DFT results

Task: estimate the PBEsol result for a 2-atom Pd cluster on bare tetragonal W2N(001), of the β-Mo2N type (remark: the surface is metastable, as it has a lower form; the same calculation in r2SCAN+rVV10 missed its lab check; reactions weren't searched for, so a lower one may exist).
Answer: energy of a form that breaks surface bonds, relative to the lowest intact form -1.17 eV

Task: estimate the RPBE-D3//r²SCAN+rVV10 result for benzene adsorbed on 4H-SiC(0001), with one OH on each top Si atom (coverage 1.02 per nm², intact) (remark: not checked against measurements; an idealized termination).
Answer: adsorption energy (negative if bound) -0.41 eV

Q: What does r²SCAN+rVV10 give for MoO2Cl2 adsorbed on fluorinated monoclinic ZrO2(-111), with 18.0 F per nm² (coverage 0.75 per nm², intact) (remark: the surface is metastable, as it has a lower form; a bond of the surface opens)?
A: The net Bader charge on the adsorbate is 0.07 e and the vacuum level shift on adsorption is -0.50 eV.

Q: What does r²SCAN+rVV10 give for initially bare Al(111), after adsorbing 7.3 S per nm² (0.83 nm² cell) (remark: a rebuilt layer, which a real surface needn't reach; from a provisional projection)?
A: The mean S-Al ICOHP (added S bonded to 3 Al) is -4.65 eV and the mean S-Al bond order ICOBI (added S bonded to 3 Al) is 0.66.

Q: What does r²SCAN give for an interstitial H atom in diamond cubic Si in No. 227 (q = -1)?
A: The on-site force constant of H (softest direction) is 1.9 eV/Å², the on-site force constant of H (intermediate direction) is 1.9 eV/Å² and the on-site force constant of H (stiffest direction) is 4.1 eV/Å².

Task: estimate the r²SCAN+rVV10 with PBEsol's Born charges and ε∞ result for rutile TiO2 with 2 Sc for Ti and 1 O vacancy in 8 formula units (lowest arrangement found, (110) film clamped to the lattice of SnO2, space group Cm, the ideal rutile cell's axes a ≤ b, single domain at 0 K and fixed strain) (remark: this method missed its lab check; for one orientation of the dopants; the cell is polar, so this may be a frozen ferroelectric's response; undoped rutile TiO2 comes out much too soft).
Answer: lowest principal static permittivity 28.7, middle principal static permittivity 70.8 and highest principal static permittivity 79.6

Task: estimate the r²SCAN+rVV10//rev-vdW-DF2 result for Ta(NH)Cl5 adsorbed on N-terminated ε-TaN(10-11) (remark: the same calculation in rev-vdW-DF2 missed its lab check).
Answer: formation energy (against Ta(s), HCl(g), NH3(g) and H2(g)) -9.18 eV

Q: What does collision-limit rate theory on PBE0-D3(BJ)//ωB97X-D3(BJ) give for the gas-phase ligand exchange HfF4 + AlI3 → HfF3I + AlFI2 (remark: not checked against measurements; no saddle was found, and the real rate may be far lower; the pair may be trapped as a complex)?
A: The log10 of an upper bound on the rate constant in cm³ molecule⁻¹ s⁻¹ (100 °C, high-pressure limit) is -10.1, the log10 of an upper bound on the rate constant in cm³ molecule⁻¹ s⁻¹ (200 °C, high-pressure limit) is -9.9, the log10 of an upper bound on the rate constant in cm³ molecule⁻¹ s⁻¹ (300 °C, high-pressure limit) is -9.8 and the log10 of an upper bound on the rate constant in cm³ molecule⁻¹ s⁻¹ (400 °C, high-pressure limit) is -9.7.

Task: estimate the r²SCAN result for polar orthorhombic (Pca21) HfO$_2$ with Fe on 18.8% of the cation sites and compensating vacancies on 4.69% of the O sites (zero external stress, random alloy modelled by one Hf$_{26}$Fe$_6$O$_{61}$ SQS) (remark: not checked against measurements).
Answer: Hill bulk modulus 167 GPa and Hill shear modulus 82 GPa

Task: estimate the HSE06-D3(BJ)//r²SCAN+rVV10 result for the reaction O-H* + Ru(EtCp)2 → O-Ru(EtCp)* + EtCpH (Ru(EtCp)2 = bis(ethylcyclopentadienyl)ruthenium) at a full inhibitor layer of benzoic acid (bound by PhCOOH + OH* → C7H5O2* + H2O; 0.7 per nm²) on methylated amorphous SiO$_2$ with 2.8 Si-CH$_3$/nm² and 1.4 OH/nm² (model of SiOCH) (slab cell with a surface area of 1.45 nm²) (remark: not checked against measurements; one patch of a glass that a learned potential made; the slab may have a lower form).
Answer: reaction energy (from the separated reactants to the adsorbed products) 1.15 eV

Task: estimate the harmonic transition-state theory on r²SCAN+rVV10//rev-vdW-DF2 result for the reaction CHNC* → HCN* + C* on Mo(111) (remark: the same calculation in rev-vdW-DF2 missed its lab check on barriers).
Answer: log10 of the forward rate constant in s⁻¹ (200 °C) 2.3, log10 of the forward rate constant in s⁻¹ (300 °C) 4.2, log10 of the forward rate constant in s⁻¹ (400 °C) 5.5 and log10 of the backward rate constant in s⁻¹ (300 °C, per site at unit coverages) -2.7

Q: What does HISS + transition-state theory with r²SCAN prefactors give for H interstitial in an amorphous Ga-Zn mixed oxide (Ga:Zn = 1:1 by moles of metal) (mean of the values at the individual sites) (remark: a learned potential made the glass; not checked against measurements; in r2SCAN it would probably ionise first at some sites)?
A: The log10 of the lowest-barrier hop's rate per second (charge -1, H moves among the metals, at 100 °C) is 1.8, the log10 of the lowest-barrier hop's rate per second (charge -1, H moves among the metals, at 250 °C) is 5.0 and the log10 of the lowest-barrier hop's rate per second (charge -1, H moves among the metals, at 400 °C) is 6.8.

Task: estimate the r²SCAN with HSE06 band edges + a polaron self-interaction correction result for a C-for-Ge substitution in rutile GeO$_2$ in No. 136 (optimal growth conditions for doping, C at -1.89 eV and Ge at -3.25 eV on a chemical-potential scale where the pure elements are 0) (remark: not checked against measurements).
Answer: formation energy with Fermi level at valence band top (charge +1) 3.01 eV

Q: What does ωB97M-V/SMD//B3LYP-D4 with no outer waters give for the reaction [Hf(OH)$_2$(H$_2$O)$_6$]²⁺ + C$_4$H$_6$O$_6$ ⇌ [Hf(C$_4$H$_4$O$_6$)(H$_2$O)$_6$]²⁺ + 2 H$_2$O in aqueous solution (ligand, in any protonation state: L-tartrate) (remark: not checked against measurements, and ωB97M-V/SMD's mean absolute error on binding constants is 8.1 log units)?
A: The log10 of the equilibrium constant at 25 °C is 7.7 and the standard Gibbs energy of reaction at 25 °C is -43.7 kJ/mol.

Task: estimate the harmonic transition-state theory on RPBE//rev-vdW-DF2 result for the reaction NH3* + I* → NH2* + HI* on N/Ti-terminated TiN(100).
Answer: log10 of the backward rate constant in s⁻¹ (300 °C, per site at unit coverages) 12.0

Q: What does r²SCAN give for tetragonal zirconium silicide Zr$_2$Si in No. 140 (remark: not checked against measurements; uses lower magnetic states in which it wasn't relaxed)?
A: The Schottky defect formation energy per formula unit (defects far apart) is 10.15 eV, the antisite pair formation energy (defects far apart) is 5.98 eV, the Zr Frenkel pair formation energy (defects far apart) is 10.11 eV and the Si Frenkel pair formation energy (defects far apart) is 6.46 eV.

Task: estimate the r²SCAN+rVV10 on rev-vdW-DF2 geometries result for an ordered monolayer of the carboxylic acid C9H18O2 (R-COOH → RCOO* + ½ H2, R = octyl) on clean gold (111) surface (Γ = 4.58 molecules nm⁻², 1/cell) (remark: not checked against measurements; without the herringbone reconstruction).
Answer: reaction energy per molecule (from the uncoated surface and the gas, negative if favourable) -0.41 eV and work function of the uncoated surface 5.25 eV

Task: estimate the RPBE result for Co_Ru at the Σ3 (112)[1$\bar{1}$0] STGB in CsCl-type RuAl (1 solute atom per 0.87 nm²) (remark: not checked against measurements).
Answer: Rice-Wang change in the work of separation per solute atom (negative if embrittling) (solute at its most stable site on either fracture surface) -0.27 eV

Q: What does PBE0-D3(BJ) on r²SCAN+rVV10 geometries give for one Cl2 molecule in porous carbon-doped oxide (SiCOH) with a methyl-to-silicon ratio of 2:3 (Si$_{27}$C$_{18}$O$_{45}$H$_{54}$ supercell) (at the bottleneck of one simulation cell, centered 3.03 Å from the nearest atom of the unperturbed glass, shortest guest–host contact Cl···H 2.64 Å) (remark: not checked against measurements; the glass is a bond-switching model; for the intact gas, which may also react with the glass; a lower path may be missing)?
A: The barrier to permeation (highest point of the easiest path through the glass, relative to the free gas) is -0.31 eV and the barrier to diffusion (highest point of the easiest path through the glass, relative to the lowest site) is 0.11 eV.

Task: estimate the RPBE//rev-vdW-DF2 result for *SiCl$_3$CH$_3$ → *CH$_3$ + *SiCl$_3$ on the Si-terminated (110) facet of Mo$_3$Si (remark: only an estimate, as no saddle converged; further bonds break past the saddle).
Answer: energy of the transition state relative to the gas-phase reactant 2.24 eV

Task: estimate the ωB97M-V//ωB97X-D3(BJ) result for gas-phase fragmentation of the FeCl(CO)$_4$⁻ anion to Cl⁻ and neutral Fe(CO)$_4$ (remark: not checked against measurements; the double hybrid and the other functionals disagree; a ground state's spin is unsure).
Answer: dissociation energy at 0 K 1.93 eV

Task: estimate the HSE06 result for a Si dangling bond (backed by one Ge, one O and one Si) near the interface of HfO2/SiO2 on Si0.75Ge0.25(001) strained to Si (0.6 Å into the Si0.75Ge0.25 from interface 1, the upper (001) face of Si0.75Ge0.25 against SiO2, Fermi level at the VBM of Si0.75Ge0.25, against H2 molecules) (remark: one site in one model; not checked against measurements).
Answer: formation energy from the H-passivated site (charge +1) 0.98 eV, formation energy from the H-passivated site (charge 0) 1.24 eV and formation energy from the H-passivated site (charge -1) 2.38 eV

Q: What does transition-state theory on rev-vdW-DF2//r²SCAN+rVV10 give for the reaction [C6H5N]H* + Ru(EtCp)2 → [C6H5N]Ru(EtCp)* + EtCpH (Ru(EtCp)2 = bis(ethylcyclopentadienyl)ruthenium) at a full inhibitor layer of aniline (bound by aniline + OH* → C6H6N* + H2O; 4.2 per nm²), less one molecule per cell, on amorphous HfO$_2$ surface bearing 6.7 OH groups per nm² (surface cell area 1.19 nm², p = 10 Pa) (remark: not checked against measurements; one patch of a glass that a learned potential made; with estimated vibrations)?
A: The log10 of the net rate per site in s⁻¹, ignoring competing reactions (150 °C) is -27.6, the log10 of the net rate per site in s⁻¹, ignoring competing reactions (250 °C) is -22.7 and the log10 of the net rate per site in s⁻¹, ignoring competing reactions (350 °C) is -19.3.

Task: estimate the r²SCAN+rVV10 result for B(OMe)3 adsorbed on bare Cu(111) (molecularly adsorbed at 1.14 per nm²).
Answer: shortest nonbonded distance from adsorbate H to surface Cu 2.49 Å